At the r2SCAN level, a neutral Pd-on-Sc antisite (PdSc) in intermetallic LaScPd2 [P4/mmm] (pure-element reservoirs, 32-atom supercell) shows a defect formation energy of 0.92 eV. At the rVV10 level, a neutral Ti-on-Hf antisite in HfTiAl4 [F-43m] (48-atom cell, from the pure elements) (remark: doubtful: it includes the strain energy of another functional's geometry) shows a defect formation energy of 0.32 eV. At the SOGGA11 level, a neutral O vacancy (VO) (site 2 of 3) in BaUO4 (barium uranium oxide) [Pbcm] (pure-element reservoirs, 24-atom supercell) (remark: doubtful: it includes the strain energy of another functional's geometry) shows a defect formation energy of 4.42 eV. According to r2SCAN, a neutral Al vacancy in Rh3CuAl2 [P4/mmm] (24-atom cell, from the pure elements) has a defect formation energy of 4.26 eV. At the LDA level, a neutral Al vacancy (VAl) (site 4 of 4) in intermetallic AgAl7 [P4/mmm] (supercell size: 32 atoms, chemical potential limit: Al-rich) (remark: doubtful: it includes the strain energy of another functional's geometry) shows a defect formation energy of 0.66 eV. At the HSE06 level, a neutral Ni vacancy (site 3 of 3) in WNi7 [P-6m2] (24-atom cell, W-rich) (remark: doubtful: it includes the strain energy of another functional's geometry) shows a defect formation energy of 1.83 eV. At the r2SCAN+rVV10 level, a neutral H interstitial in PdTe [R-3m] (28-atom cell, Te-rich) shows a defect formation energy of 1.14 eV. According to SCAN, neutral Cu at an interstitial site (Cu_i) in GaBAs2 [Fmm2] (pure-element reservoirs, 32-atom supercell) (remark: doubtful: it includes the strain energy of another functional's geometry) has a defect formation energy of 2.47 eV. According to PBEsol, neutral B at an interstitial site (B_i) in intermetallic ZrCuAl [P-6m2] (pure-element reservoirs, 36-atom supercell) has a defect formation energy of 0.10 eV. According to r2SCAN, a neutral Ra vacancy (VRa) in RaMnN3 (radium manganese nitride) [Cmcm] (pure-element reservoirs, 30-atom supercell) (remark: doubtful: it includes the strain energy of another functional's geometry) has a defect formation energy of 3.54 eV. According to PBEsol, a neutral Ti-on-Al antisite (TiAl) in intermetallic TiTcPtAl [F-43m] (pure-element reservoirs, 32-atom supercell) has a defect formation energy of 0.26 eV. According to SOGGA, neutral B at an interstitial site (B_i) in Y8GaSb3Te4 [R-3m] (pure-element reservoirs, 32-atom supercell) (remark: doubtful: it includes the strain energy of another functional's geometry) has a defect formation energy of 1.73 eV. At the r2SCAN level, a neutral As vacancy (site 1 of 5) in InAl5As5Sb [Cm] (36-atom cell, from the pure elements) (remark: doubtful) shows a defect formation energy of 4.22 eV. According to r2SCAN+rVV10, a neutral vanadium-on-Co antisite in CoVS3 (cobalt vanadium sulfide) [P21/m] (pure-element reservoirs, 30-atom supercell) (remark: doubtful) has a defect formation energy of -1.63 eV. According to PBEsol, a neutral Zn vacancy (site 1 of 2) in MnNiZn6 [P4/mmm] (32-atom cell, from the pure elements) has a defect formation energy of 1.19 eV. At the optB88-vdW level, a neutral As vacancy (VAs) (next to 1 As, 2 Au and 1 Ni) in NiAu3As8 (nickel gold arsenide) [R-3] (pure-element reservoirs, 24-atom supercell) (remark: doubtful: it includes the strain energy of another functional's geometry) shows a defect formation energy of 1.09 eV. According to rev-vdW-DF2, a neutral Mg-on-Ru antisite in Mg3Ru3Ga2B [P-62m] (27-atom cell, from the pure elements) (remark: doubtful: it includes the strain energy of another functional's geometry) has a defect formation energy of 0.79 eV. At the LDA level, a neutral Cu-on-Ag antisite (CuAg) (site 1 of 3) in intermetallic AgCu2 [Cm] (supercell size: 36 atoms, chemical potential limit: Cu-rich) (remark: doubtful: it includes the strain energy of another functional's geometry) shows a defect formation energy of 0.60 eV. At the rMS-RPBEl level, a neutral In vacancy (VIn) (site 2 of 4) in intermetallic CaY2In9 [P4/mmm] (pure-element reservoirs, 24-atom supercell) (remark: doubtful: it includes the strain energy of another functional's geometry) shows a defect formation energy of 1.15 eV. According to r2SCAN, a neutral vanadium vacancy (Vac_V) in a sheet of MgV2O2F8 (pure-element reservoirs, 26-atom supercell) has a defect formation energy of 16.79 eV. At the PBEsol level, a neutral Fe vacancy in Sc2FePt [Fm-3m] (32-atom cell, from the pure elements) shows a defect formation energy of 0.10 eV. According to r2SCAN+rVV10, a neutral Se vacancy (VSe) in Cu2CdSnS3Se [Cm] (pure-element reservoirs, 32-atom supercell) (remark: doubtful: it includes the strain energy of another functional's geometry) has a defect formation energy of 1.86 eV. At the OFR2 level, a neutral Ni-on-Ru antisite (next to 9 Al, 1 Ni and 4 Ru) in Ru2NiAgAl6 [Amm2] (30-atom cell, from the pure elements) (remark: doubtful: it includes the strain energy of another functional's geometry) shows a defect formation energy of 1.05 eV. At the MS-PBEl level, a neutral Be-on-Cd antisite (BeCd) in BeCdSSe [P3m1] (pure-element reservoirs, 36-atom supercell) (remark: doubtful: it includes the strain energy of another functional's geometry) shows a defect formation energy of -1.16 eV.